Calculated properties

crystal	symmetry	case	functional	remark	result
clean W(110)	-	Mo atom (in C12H30MoN4; bonded to 4 N, and to W of the surface) of reacted Mo(NtBu)2(NMe2)2 (split into C10H24MoN3 (on W) and C2H6N (on W)), coverage 0.67 per nm²	r2SCAN on r2SCAN+rVV10 geometries	other products may be lower	initial-state Bader charge of Mo (no core hole) 1.32 e; final-state Bader charge of Mo, including the core-hole charge 0.92 e; adsorbate's uptake of Bader electrons in response to core ionisation (overstates the charge transfer) 1.11
non-crystalline Nb₂O₅	-	reaction Nb-O + CH3OH → Nb-OCH3 + H-O of one molecule with one Nb-O bond, at one 1.8 Å bond picked for a low product, with the attacked Nb bonded to 5 O, and the leaving O to 2 Nb at an angle of 142° to the bond	transition-state theory on r2SCAN+rVV10	not checked against measurements; a learned potential made the glass; other bonds change too; may be several orders of magnitude too high; the search is unsure in glasses with a metal; the attacked bond doesn't fully break; no tunnelling or back reaction	log10 of the first-order rate constant in s⁻¹ at 25 °C for a molecule adjacent to the bond -0.8; lg r at 25 °C (reaction frequency r per bond in s⁻¹, gas uptake equilibrated at 1 bar) -2.6
amorphous In-Ga-Zn-O (In:Ga:Zn = 1:1:2)	-	Ga atom (bonded to 4 O; 2.84 Å from the defect) at an O vacancy with one H 4.3 Å away (charge -1; as H on metal; the missing O was bonded to 2 In and 2 Zn; the metals nearest to the vacant site are In at 1.7 Å, Zn at 1.9 Å, Zn at 2.0 Å, Zn at 2.6 Å and Zn at 3.3 Å)	r²SCAN	not checked against measurements; a learned potential made the glass; it may ionize in a larger cell; metals trap two of the electrons, and in HSE06 such forms are almost never as stable as charge +1; includes a lasting rearrangement of the glass; without the cell's charged background, about 0.2 eV higher per unit of positive charge; with the core hole its sign may differ	initial-state ΔBE(Ga 1s) vs. the Ga mean in the defect-free film 0.14 eV; Ga 1s binding energy shift without final-state effects, relative to the same atom in the absence of the defect 0.03 eV
monoclinic HfO₂	P2₁/c	Rh incorporated on the Hf sublattice, charge 0, spin 1/2, about C1 symmetry, nucleus: O with 3 Hf at 2.15 to 2.30 Å and 1 Rh at 2.17 Å, 2.17 Å from the atom with the most spin	HSE06	-	¹⁷O A_iso -5.71 MHz; ¹⁷O dipolar hyperfine coupling T (A∥ = a_iso + 2T) -2.36 MHz; nuclear quadrupole coupling constant of ¹⁷O -3.74 MHz; η 0.21; atomic spin population (Voronoi partitioning) 0.009 electrons; PAW-sphere s spin population of the atom 0.001 electrons
rutile GeO2	P42/mnm	N on O's site next to a vacancy of O, charge +1, nearly C2v symmetry, local vibrational mode: the only one	r²SCAN	its lab check passed, but had no case like this	ν_harm(¹⁵N) − ν_harm(¹⁴N) for isotopic substitution of the defect N -27.0 cm-1
amorphous indium-zinc oxide (1:1 In:Zn)	-	O atom (bonded to 2 In and 2 Zn; 2.85 Å from the defect) at an O vacancy holding one H (charge +1; as H on metal; the missing O was bonded to 1 In and 3 Zn; nearest metals Zn at 2.0 Å, In at 2.2 Å, Zn at 2.3 Å, In at 3.0 Å and Zn at 3.1 Å)	HSE06 on r2SCAN geometries	such values missed their lab check; a learned potential made the glass; includes a lasting rearrangement of the glass	C_Q (e²qQ/h) of ¹⁷O -1.49 MHz
4H-CSi	P6₃mc	Pt incorporated on the Si sublattice, 4H polytype, charge 0, spin 1, on the hexagonal site of Si, about Cs symmetry, nucleus: C with 3 Si at 1.85 to 1.86 Å and 1 Pt at 2.09 Å, 2.09 Å from the atom with the most spin	r2SCAN on HSE06 geometries	the ground state is unsure	atomic spin population (Voronoi partitioning) 0.260 electrons
AlN	-	Mg–vacancy defect pair (Mg_Al–V_Al), net spin 2 μB at charge 0 and 3 μB at charge -1	HISS	the spin is unsure; may be a broken-symmetry spin state; such values missed their lab check	Franck–Condon shift d_FC in charge state 0, from the geometry of charge state -1 0.84 eV; Huang–Rhys factor in charge state 0, starting from the geometry of charge state -1 13; energy of the effective phonon mode at charge 0, 1D configuration coordinate for the 0/-1 transition 57 meV; Franck–Condon shift d_FC in charge state -1, from the geometry of charge state 0 0.63 eV; Huang–Rhys factor in charge state -1, starting from the geometry of charge state 0 9.5; energy of the effective phonon mode at charge -1, 1D configuration coordinate for the 0/-1 transition 56 meV
hydrolysis of the Si–O bond in SiF₃-OHf(OH)₃ (hafnium silicate cluster model) by water in aqueous solution	-	3 further explicit waters, in pure water, associative path	r2SCAN-D4/SMD//B3LYP-D4	this method missed its lab check; in ωB97M-V/SMD it lies below a neighboring minimum, so is no barrier from that side; includes the metal's uptake of water; the metal may hold too few waters; forms with a further bridge, which can be much lower, were left out	Gibbs free energy of the fourth transition state (H transfer) relative to the separated reactants at 25 °C -33.8 kJ/mol
otherwise H-covered Si(001)-2×1	-	loss peak (mostly the Si-H stretch of SiH bonded to three Si) in the infrared difference spectrum (after less before, reacting groups only, field normal to the surface, 20 cm-1 line width) of the step H2O(g) → OH* + H* (at the two atoms of one dimer (bare Si and bare Ge)), 2.4 nm² cell	r2SCAN+rVV10	not checked against measurements; the product may have lower forms	lost infrared intensity, normalised to one cell and quoted for a single line of matching height 16 km/mol
further O atom added to Ir(211) with an existing O coverage of 5.5 atoms nm⁻²	-	1.09 nm² cell	optB88-vdW//rev-vdW-DF2	the same calculation in rev-vdW-DF2 missed its lab check on clean surfaces	formation energy referenced to gas-phase H₂O and H₂ 0.90 eV; ΔΔE_ads vs. clean surface (positive = weaker binding) 1.15 eV
PtAl2	Fm-3m	fluorite-type structure, in shear on (111) along [-1-12], other stresses relaxed	r²SCAN	-	interatomic distance of the Al-Al neighbours stretched most by the load at 0% strain in shear 2.949 Å; interatomic distance of the Al-Al neighbours stretched most by the load at 1.4% strain in shear 2.981 Å; interatomic distance of the Al-Al neighbours stretched most by the load at 3.5% strain in shear 3.030 Å; interatomic distance of the Al-Al neighbours stretched most by the load at 7% strain in shear 3.129 Å; interatomic distance of the Al-Al neighbours stretched most by the load at 8.8% strain in shear 3.187 Å